## a-InGaZnO4 (low density, 5.24 g/cc), O atom (bonded to 1 In, 1 Ga and 1 Zn; 3.17 Å from the defect) at an O vacancy holding one H (charge +1; as H on metal; the missing O was bonded to 1 In, 1 Ga and 1 Zn; nearest metals Zn at 1.8 Å, In at 2.0 Å, Ga at 2.8 Å, Zn at 3.0 Å and Zn at 3.3 Å)
LAK on r²SCAN geometries results
remark: such values missed their lab check; a learned potential made the glass; the structure isn't a minimum in HSE06
¹⁷O C_Q: 4.74 MHz

## amorphous mixed oxide of indium, gallium and zinc in the atomic proportions 5:1:3, O atom (bonded to 3 In and 1 Zn; 3.20 Å from the defect) at an O vacancy holding two H (charge +2; as one H on metal and a hydroxyl; the missing O was bonded to 2 In and 1 Zn; nearest metals In at 2.0 Å, In at 2.1 Å, Zn at 2.3 Å, In at 3.2 Å and Zn at 3.3 Å)
r²SCAN results
remark: such values missed their lab check; a learned potential made the glass
¹⁷O C_Q: 3.28 MHz
electric-field-gradient (EFG) asymmetry η: 0.81